hybrid DFT (HSE06) predicts that In₂AsP (P4̄m2, no. 115) has a calculated direct band gap of 0.89 eV. DFT (r2SCAN) gives Mg₂Rh₃Si (R3̄m, no. 166) a net spin moment of 0.00 Bohr magnetons per atom. r2SCANh predicts that KLa20Ag3S32 (I-4) has a calculated electronic band gap of 2.56 eV. DFT (r2SCAN) predicts that a (312) slab of NiIr₄ (I4/m, no. 87) has a surface energy of 2.93 J m-2. r2SCAN+rVV10 predicts that Ba2Ag5Zn5 (Amm2) has a shear modulus of 21 GPa and a Young's modulus of 57 GPa. DFT (r2SCAN) gives SrPd (Cmcm, no. 63) a V/N of 27.1 Å³ per atom. r2SCAN+U predicts that neutral Va_O in perovskite GdVO₃ has a M_tot(with vacancy) − M_tot(pristine) of -2 Bohr magnetons. DFT (r2SCAN) predicts that Hf₃Al₃C₅ (P6₃/mmc, no. 194) has a density of 8.61 g/cc, a decomposition energy ΔEd (compound minus competing phases) of -4 meV/atom, an E_coh of 6.92 eV atom⁻¹ and an electronic DOS g(EF) of 0.07 per eV per atom. the study of doping limits (r2SCAN, against HSE06's band edges) predicts that cubic Mg₂Si has an n-type doping limit below the CBM of -0.67 eV, an EF − EV at the p-type doping limit of -0.31 eV and a lower of the n-type and p-type doping limits of -0.67 eV. DFT (r2SCAN) predicts that Na7Sr8Mn8SnH48 (Cm) (remark: the magnetic order is undecided) has a maximum local magnetic moment of 1.70 Bohr magnetons, a Js of 0.10 T and a ferromagnetic stabilization energy relative to the lowest competing magnetic order of -9 meV per magnetic atom. r2SCAN+rVV10 predicts that a (001) slab of Mg₂HgCdS₄ (P4̄m2, no. 115) (remark: may be polar) has a surface energy of 1.71 J m-2. DFT (r2SCAN) gives a (110) slab of wurtzite-stannite Cu₂HgSiS₄ a surface energy of 0.26 J m-2. DFT (r2SCAN) gives Ni₃ZnGa₃ (Ia3̄d, no. 230) a compression modulus of 152 GPa. DD-r2SCANH with spin-orbit coupling gives NaTlO₂ (R3̄m, no. 166) a calculated electronic band gap of 2.50 eV. r2SCAN+rVV10 predicts that M'-YTaO4 (P2/c) has an electron effective mass m* of 1.85 m_0. HSEsol gives CaZn₁₅Be₁₆Te₃₂ (I4̄m2, no. 119) a net spin moment of 0.00 Bohr magnetons per atom. DFT (r2SCAN) predicts that a (100) slab of CaPdZn (Pnma, no. 62) has a surface energy of 1.04 J m-2. DFT (r2SCAN) predicts that a (301) slab of Ta₄W₅ (I4/mmm, no. 139) has a surface energy of 3.12 J m-2. r2SCAN+rVV10 predicts that CIPS (CuInP₂S₆) has a formation energy per atom of -0.45 eV atom⁻¹. HSE06+D3 predicts that Sb₂SiTe₄ (R3̄m, no. 166) has a net spin moment of 0.00 Bohr magnetons per atom. DFT (r2SCAN) predicts that Pd2S (Cmcm) has a density of 7.47 g/cc, a decomposition energy ΔEd (compound minus competing phases) of 156 meV/atom, an E_coh of 3.90 eV atom⁻¹ and an electronic DOS g(EF) of 0.75 per eV per atom. DFT (r2SCAN) predicts that HfS (Fm3̄m, no. 225) has a V/N of 17.1 Å³ per atom. r2SCAN+D4 gives W₂O₃I₄ (C2/m, no. 12) an area-normalized exfoliation energy of 12.6 meV/Å², a single-layer E_vac − E_VBM (E_vac − EF for a metal) of 4.83 eV, a 2D magnetization M2D of a freestanding layer of 1.0 μB per nm², a calculated band gap increase from bulk to freestanding monolayer of 0.00 eV and a vacuum level offset ΔE_vac between the two sides of an isolated layer of 0.00 eV. DFT (LDA) predicts that TiPtZn₂ (Fm3̄m, no. 225) has a compression modulus of 185 GPa.